First-principles data

## dried non-crystalline SiO2 featuring exposed, strained Si sites and free OH groups at an areal density of 1.4 nm⁻², reaction O-H* + B2H6 → O-B2H5* + H2, 1.45 nm² cell
r2SCAN+rVV10 results
remark: one patch of a glass that a learned potential made; other bonds change too; the slab has a lower form
B–O bond length of the newly formed bond in the product: 1.53 Å